Simulation summary

According to rev-vdW-DF2, the reaction Mo(NH)F4* → MoF4* + NH* on Mo/N-terminated β-Mo2N(001) has a Mo-N bond length in the transition state (breaking bond) of 2.40 Å, an absolute value of the transition-state imaginary frequency, frozen slab of 52 cm-1, a net charge on the adsorbate at the saddle point (Bader partitioning) of -1.73 e and a zero-point energy correction to the forward activation energy of -0.04 eV.